First-principles data

r²SCAN-L gives hcp Fe (P63/mmc) a DOS near EF (about ±0.2 eV) of 1.258 states/eV per atom and an average Fermi velocity of 3.597 10⁵ m/s.
SevenNet-l3i5 (machine-learned potential) gives Pr₂Cu₂GeSn (P-6m2, #187) a softest optical mode frequency at q = 0 (negative if unstable) of -34.82 cm-1.